Simulation summary

Calculations on the Ru2P (1 1 1) surface in Fm-3m, #225 (15.8 Å film) with DFT-LDA yield a density of states within about 0.2 eV of the Fermi energy of 1.259 states/eV per atom.

Calculations on the E-phase NiTiSi (1 0 0) surface (9.1 Å film) with PET-OMat-S (machine-learned potential) yield a surface formation energy of 2.50 J/m².

Calculations on CuRuTi2 in P4/mmm, #123 with rev-vdW-DF2 yield a density of states within about 0.2 eV of the Fermi energy of 0.983 states/eV per atom and an average Fermi velocity of 2.572 10⁵ m/s.

With PBE0@PBE, we obtain for the 3C-SiC (1 1 0) surface in F-43m, #216 (9.3 Å film, hydrogen-capped) an E_vac − E_VBM of 6.08 eV.

Calculations on substitutional P on the C site (PC) in Si7C in P-43m, #215 (1 in 4) with GGA-PBE (remark: doubtful) yield a density of states within about 0.4 eV of the Fermi energy of 0.117 states/eV per atom.

With RPBE+U, we obtain for the (001) surface of KMnS2 in C2/c (9.7 Å film) a calculated band gap of 0.00 eV.

Calculations on the ZrSiC2 (11-20) surface in R3m, #160 (6.6 Å film) with GGA-PBE (remark: doubtful: it includes the strain energy of another functional's geometry) yield a surface formation energy of 1.43 J/m².

Calculations on the HfO2 (1 0 0) surface in Pca2_1, #29 (10.5 Å film) with r²SCAN yield an E_vac − E_VBM of 7.38 eV.

Calculations on substitutional Sb on the Te site (SbTe) (next to 3 Ta) in WTaTe4 in P-6m2, #187 (25% Sb) with GGA-PBEsol (remark: doubtful: the average over energy may be far from the value at the Fermi level itself, and can even change the other way) yield a density of states within about 0.4 eV of the Fermi energy of 0.450 states/eV per atom.

With DFT-LDA, we obtain for Mn substituting for Ti in HfTiC2 in P4/mmm (25% Mn) (remark: doubtful: the average over energy may be far from the value at the Fermi level itself, and can even change the other way) a density of states within about 0.4 eV of the Fermi energy of 0.212 states/eV per atom.

With r2SCAN+rVV10, we obtain for a neutral Al monovacancy (VAl) (14-fold site) in Al3CoRu2 in Cmmm, #65 (24-atom cell) (remark: doubtful) a density of states within about 0.4 eV of the Fermi energy of 0.777 states/eV per atom.

With GGA-PBE, we obtain for the AlAgLi2N2 (1 0 0) surface in Pmn2_1, #31 (9.7 Å film) (remark: doubtful: the cells may differ in a second way, such as a distortion that only some of them made, so their differences needn't come from the stated change) an average nearest-neighbor distance of 1.946 Å, a distance between the top and bottom atomic planes of the slab of 9.800 Å and a shortest nearest-neighbor distance of 1.818 Å.